formula & space group & case & functional & result \\
\hline
IGZO (InGaZnO$_4$) & P2/m & Ag$_{\mathrm{Ga}}$, Ga and Zn ordered in rows, charge -1, spin 1/2, about Cs symmetry, nucleus: O with 1 Ga at 1.82 Å, 2 Zn at 1.92 to 2.13 Å and 1 Ag at 2.22 Å, 2.22 Å from the atom with the most spin, mean of 2 alike & PBEsol on HSE06 geometries & Fermi contact hyperfine coupling a$_{iso}$ of ¹⁷O -25.5 MHz; ¹⁷O anisotropic HFCC A$_{aniso}$ (A∥ = A$_{iso}$ + 2A_aniso) -11.7 MHz; Voronoi atomic spin population ρ 0.072 electrons \\
quartz (silica) & P3$_2$21 & Mg$_{\mathrm{Si}}$–F$_{\mathrm{O}}$ pair, charge -1, C1 symmetry, atom: the defect's F, with 1 Si and 1 Mg as neighbours & DFT-r2SCAN & Si–F–Mg bond angle 137 deg \\